the gas-phase abstraction Ni(dmap)2 + CH3 → Ni(CH3N(CH2)CH2CH(CH3)O)(dmap) + CH4, dmap: 1-dimethylamino-2-propoxide by ωB97M-V//ωB97X-D3(BJ) (remark: this method missed its lab check on activation energies; spin-contaminated) → enthalpy of the doublet transition state relative to the separated reactants at 298 K 47.4 kJ mol⁻¹
the gas-phase protolysis TaCp(CO)4 + N2H4 → Ta(NH2NH)(CO)4 + CpH by PBE0-D3(BJ)//ωB97X-D3(BJ) (remark: the same calculation in ωB97M-V missed its lab check on activation energies; the saddle lies below the separated products) → activation enthalpy at 298 K relative to the separated reactants on the singlet surface 111.1 kJ mol⁻¹
protonolysis reaction Ga(C2H5)2(NH2)(g) + NH3(g) → Ga(C2H5)(NH2)2(g) + C2H6(g) by ωB97M-V//ωB97X-D3(BJ) (remark: this method missed its lab check on activation energies) → activation enthalpy at 298 K relative to the separated reactants on the singlet surface 89.9 kJ mol⁻¹
gas-phase reaction Cu(dmap)2 + CH3 → Cu(CH3N(CH3)CH2C(CH3)O)(dmap) + CH4, dmap: 1-dimethylamino-2-propoxide by r²SCAN-D4//ωB97X-D3(BJ) (remark: the same calculation in ωB97M-V missed its lab check on activation energies; spin-contaminated) → activation enthalpy at 298 K relative to the separated reactants on the singlet surface 3.3 kJ mol⁻¹